Simulation summary

DD-PBE0 predicts that ordered Mg0.75Cd0.25O (P-43m) has a computed band gap of 4.51 eV. DFT-PBEsol predicts that SnPb2SSe2 (P-3m1) has a computed band gap of 0.00 eV. GW (G₀W₀@r2SCAN) gives ZnBaS2 (R-3m) a computed band gap of 4.58 eV. B1WC gives Bi2MgS6 (C2/m) a computed band gap of 1.33 eV. evGW@r2SCAN gives Al2GaInN4 (C2/m) (at 7.5 GPa) a computed band gap of 3.92 eV. DFT (r2SCAN) gives K2PdH6 (Fm-3m) (on the lattice of Rb2PdH6) a computed band gap of 3.89 eV. M08-HX predicts that SnNaI3 (Cmc2_1) has a computed band gap of 4.82 eV. DD-r2SCANH predicts that AsN (C2/m) has a computed band gap of 2.62 eV. DSH+SOC gives GaAlSrPo4 (I222) a computed band gap of 0.42 eV. DFT (r2SCAN) gives Mo2Ti2CN3 (Imm2) a computed band gap of 0.00 eV. WC gives ordered Sn0.125Ge0.125Si0.75 (Pm) a computed band gap of 0.00 eV. hybrid DFT (HSE06) gives Au3Pt (P-6m2) a computed band gap of 0.00 eV.